Computed values

compound & symmetry & system & theory & remark & result & measured \\
\hline
Ag$_2$HgGeSSe$_3$ & Cm, no. 8 & Bi substituting for Ge, substituted fraction x = 1/4 & optB88-vdW & doubtful: it includes the strain energy of another functional's geometry & substitution energy 0.9 eV & - \\
Fe$_6$Ga$_2$B & P$\bar{6}$2m, no. 189 & - & DFT (LDA) & - & volume 11 Å³ per atom & - \\
AlB$_2$ & P6/mmm, no. 191 & - & DFT-r2SCAN & - & lattice constant a 2.990 Å; lattice constant c 3.267 Å; density 3.191 g/cm³; mean distance to the nearest neighbour 1.943 Å; mean distance from Al to its 12 nearest neighbours 2.376 Å & a = 3.009, c = 3.262 Å (AlB2 type), density = 3.19 g/cm³ (298 K) \\
Sc$_6$Sb$_2$P & P$\bar{6}$2m, no. 189 & - & DFT-r2SCAN & - & density of states within about 0.4 eV of the Fermi level 1.058 states/eV per atom & - \\
Ti3CuPt2 & P4/mmm & - & DFT-r2SCAN & - & volume 15 Å³ per atom & - \\
Sc$_2$Ti$_2$Ge$_2$N & I4/mmm, no. 139 & (100) slab, film 10.0 angstroms in thickness & DFT-PBEsol & - & surface energy 1.8 J/m² & - \\
alpha-PbO2-type GeO$_2$ & Pbcn, no. 60 & B substituting for Ge, substituted fraction x = 1/8 & vdW-DF2 & - & net spin moment of the cell 0.999 μB; largest spin moment on one atom 0.323 μB & - \\
ScZrP$_2$ & R$\bar{3}$m, no. 166 & neutral Zr-site vacancy, 52-atom supercell & DFT-r2SCAN & - & mean outward shift of the defect site's first shell of neighbours -0.005 Å; largest shift of a host atom 0.055 Å & - \\
MoO3-II & P21/m & P substituting for Mo, 12.5% P & r2SCAN+rVV10 & - & lattice constant a 3.883 Å; lattice constant b 3.613 Å; lattice constant c 7.518 Å; mean distance from the doped site to its 4 nearest neighbours 1.551 Å; change in volume per atom 3.774 % & - \\
LaAl$_3$Ge$_2$ & P6$_3$/mmc, no. 194 & Cd substituting for Al (7-fold site), substituted fraction x = 1/18 & rev-vdW-DF2 & - & density of states within about 0.4 eV of the Fermi level 0.427 states/eV per atom & - \\
MgPt5Ga & P4/mmm & Al substituting for Ga, 1 in 4 & optB88-vdW & - & density of states within about 0.4 eV of the Fermi level 0.746 states/eV per atom & - \\
Sn$_6$Te$_3$SeS$_4$ & P1, no. 1 & - & DFT-PBEsol & - & density 5.551 g/cm³; mean distance to the nearest neighbour 2.754 Å; lattice constant a 7.812 Å; lattice constant b 7.879 Å; lattice constant c 7.909 Å; mean distance from Te to its 5 nearest neighbours 3.089 Å & - \\
Pd7Ag5 & Pmm2 & neutral Pd vacancy (site 3 of 5), 36-atom cell, Pd-rich & DFT-r2SCAN & - & formation energy 1.4 eV & - \\
SrCuSF & P4/nmm & Bi substituting for S, 1 in 8 & DFT-r2SCAN & - & substitution energy 3.3 eV & - \\
CrPd$_2$Au$_6$ & C2/m, no. 12 & (010) slab, film 4.0 angstroms in thickness & DFT-r2SCAN & not the ground state & surface energy 1.3 J/m² & - \\
α-V2O5 & Pmmn & Au substituting for V, 1 in 8 & DFT-HSE06 & - & calculated gap between filled and empty levels 0.972 eV; net spin moment of the cell 2 μB; largest spin moment on one atom 1.068 μB & - \\
Hf$_4$C$_2$AsSe & P$\bar{6}$m2, no. 187 & (11$\bar{2}$0) slab, film 8.5 angstroms in thickness & HSEsol & - & density of states within about 0.2 eV of the Fermi level 0.347 states/eV per atom & - \\
Ir8Cu & I4/mmm & (100) surface, 12.1 Å film & DFT-r2SCAN & - & work function 4.9 eV & - \\
MgCN$_2$ & R$\bar{3}$m, no. 166 & (11$\bar{2}$0) slab, film 4.9 angstroms in thickness & DFT-HSE06 & - & calculated band gap 4.2 eV & - \\
Ti$_2$AgCu$_3$ & P3m1, no. 156 & (11$\bar{2}$0) slab, film 5.4 angstroms in thickness & DFT-r2SCAN & - & mean distance to the nearest neighbour 2.503 Å; distance between the film's outermost nuclei 4.368 Å; shortest distance between two atoms 2.314 Å & - \\
PbSn$_4$S$_5$ & I4, no. 79 & (100) slab, film 13.7 angstroms in thickness & HISS & doubtful: it includes the strain energy of another functional's geometry & surface energy 0.0 J/m² & - \\
HfZrAu$_2$Ge$_4$ & P4mm, no. 99 & neutral Hf-site vacancy, 32-atom supercell & vdW-DF2 & - & density of states within about 0.4 eV of the Fermi level 0.458 states/eV per atom & - \\
PbAl2S4 & P4/nbm & - & AM05 & - & volume 23 Å³ per atom & - \\
In$_2$PSb & Ima2, no. 46 & neutral In-site vacancy (next to 2 P and 2 Sb), 32-atom cell, chemical potentials of the pure elements & PET-MAD-S 1.6 (machine-learned potential) & - & formation energy 2.8 eV & - \\
ScMnSi & P4/nmm, no. 129 & (100) slab, film 9.4 angstroms in thickness & SevenNet-l3i5 (machine-learned potential) & - & surface energy 1.9 J/m² & - \\
AgZnGa & P3m1, no. 156 & - & PET-MAD-S 1.6 (machine-learned potential) & - & bulk modulus 79 GPa & - \\
SrAl$_2$TiO$_6$ & C2/c, no. 15 & (010) slab, film 11.0 angstroms in thickness & DFT-PBEsol & - & mean distance to the nearest neighbour 1.872 Å; distance between the film's outermost nuclei 10.16 Å; shortest distance between two atoms 1.796 Å & - \\
Pb$_2$SeO$_4$F$_2$ & C2/c, no. 15 & (110) slab, film 8.7 angstroms in thickness & TM & doubtful: it includes the strain energy of another functional's geometry & surface energy 0.3 J/m² & - \\
BaSrPd$_2$Ga$_2$ & P$\bar{3}$m1, no. 164 & Si substituting for Ga, substituted fraction x = 1/8 & r2SCAN+SOC & - & density of states within about 0.4 eV of the Fermi level 0.710 states/eV per atom & - \\
MgTi5N6 & C2/m & (010) surface, 8.9 Å film & DFT-r2SCAN & - & surface energy 3.4 J/m² & - \\
Mn2FePdNi2 & P4mm & (110) surface, 3.9 Å film & DFT-PBEsol & doubtful & spin polarisation near the Fermi level -47.20 % & - \\
BiInS$_3$ & Pnma, no. 62 & - & SG4 & - & mean electronic relative permittivity 9.232; long-wavelength refractive index (mean over directions) 3.038 & - \\